r²SCAN gives an O atom (bonded to 2 In and 2 Ga; to 1 In and 2 Ga without the defect; 3.98 Å from the defect) at an O vacancy with two H 3.5 and 4.1 Å away (charge 0; as two H on metals; the missing O was bonded to 1 In and 2 Ga; the metals nearest to the vacant site are Ga at 2.0 Å, In at 2.0 Å, Ga at 2.3 Å, In at 3.0 Å and In at 3.5 Å) in amorphous indium gallium oxide with an atomic In:Ga ratio of 1:2 (remark: such values missed their lab check; a learned potential made the glass) a C_Q (e²qQ/h) of ¹⁷O of 3.19 MHz and a quadrupolar asymmetry of 0.46. r²SCAN predicts that an O atom (bonded to 1 Ga and 3 Zn; 3.59 Å from the defect) at interstitial H (charge +1; as a hydroxyl; nearest metals Zn at 2.5 Å, Ga at 2.5 Å, Zn at 2.6 Å, Zn at 2.9 Å and Zn at 3.1 Å) in amorphous gallium zinc oxide with an atomic Ga:Zn ratio of 1:2 (remark: such values missed their lab check; a learned potential made the glass; the sign means little, as η is near 1) has a C_Q (e²qQ/h) of ¹⁷O of 2.87 MHz and a quadrupolar asymmetry of 1. LAK on r²SCAN geometries predicts that an O atom (bonded to 3 Ga; 3.26 Å from the defect) at an O vacancy (charge 0; the missing O was bonded to 2 In, 1 Ga and 1 Zn; nearest metals Zn at 1.4 Å, In at 1.8 Å, In at 2.3 Å, Ga at 2.7 Å and Ga at 3.8 Å) in amorphous In-Ga-Zn-O (In:Ga:Zn = 2:3:1) (remark: such values missed their lab check; a learned potential made the glass) has a C_Q (e²qQ/h) of ¹⁷O of 5.26 MHz. LAK on r²SCAN geometries gives an O atom (bonded to 2 Ga and 1 Zn; 3.64 Å from the defect) at an O vacancy (charge 0; the missing O was bonded to 2 Ga and 1 Zn; nearest metals Ga at 1.5 Å, Ga at 1.7 Å, Ga at 3.5 Å, Ga at 3.6 Å and Zn at 3.6 Å) in amorphous gallium zinc oxide with an atomic Ga:Zn ratio of 1:1 (remark: such values missed their lab check; a learned potential made the glass; includes a lasting rearrangement of the glass) a C_Q (e²qQ/h) of ¹⁷O of 5.02 MHz.